## MgNiO2 (I41/amd)
r2SCAN+U results
shear modulus G: 122 GPa
elastic modulus (E): 302 GPa

## Cu16AlB15Se32 (I-4)
r2SCANh results
volumetric mass density: 5.65 g/cc
energy relative to competing phases: 11 meV atom⁻¹

## SmNi4Sn2 (I4/mcm)
r2SCAN results
remark: 4f moments left out
magnetic moment: 0.00 μB per atom

## Sb4Te2S (R-3m)
r2SCAN results
mean atomic volume: 32.2 Å^3/atom

## Ti3Nb2B6 (Cmmm), (010) surface
RPBE results
Ead of O using RPBE: -1.80 eV

## Cd2ZnTe2Se (Cmc21)
HSE06 results
mean atomic volume: 30.8 Å^3/atom

## LaMoO4 (P21/c)
HSE06 results
calculated electronic band gap: 1.48 eV

## ScMgAl2 (P4/mmm), oxygen at an interstitial site (O_i)
BEEF-vdW results
binding energy of an extra oxygen atom to the host lattice: 3.53 eV
relaxation volume of one O interstitial: 5.0 Å3
difference in total cell magnetic moment (with minus without one interstitial O atom): 0.00 μ_B

## As2Te2S (R-3m)
optB86b-vdW results
volumetric mass density: 5.69 g/cc
energy relative to competing phases: -7 meV atom⁻¹

## CeNdS2 (R-3m)
r2SCAN+rVV10 results
remark: 4f moments left out
maximum local magnetic moment: 1.00 μ_B
net magnetization: 0.00 T
absolute spin polarisation at the Fermi level: 0.00 %

## Ag2Zn3F8 (C2/m), aluminum replacing zinc (AlZn)
a hydrogen-like model (on r2SCAN's band mass) results
remark: a hydrogen-like estimate
donor ionisation energy EC − ED calculated with HSE06: 0.12 eV
HSE06-calculated depth ΔE of the deepest defect level from the closer of Ec and Ev: 0.12 eV

## paraelectric barium monoaluminate
r2SCAN results
bulk modulus K: 94 GPa

## AgCuHgSiSe4 (I-4), nitrogen replacing selenium (NSe)
the study of a defect (r2SCAN, against HSE06's band edges) results
E_form (mid-gap Fermi level, growth conditions favoring the defect): 3.26 eV

## NiPtSi2 (P21/m), (11-1) facet
r2SCAN results
r2SCAN-calculated hydrogen adsorption energy ΔE_H: -0.627 eV
*CO adsorption energy ΔE from r2SCAN: -1.83 eV
r2SCAN adsorption energy of H relative to that of CO: 1.21 eV

## Mn5Ge2Si (Cmcm)
r2SCAN results
E_f: -0.25 eV per atom

## Cd2TeO5 (C2/c), neutral O vacancy, O-rich
r2SCAN results
defect formation enthalpy ΔHf: 1.90 eV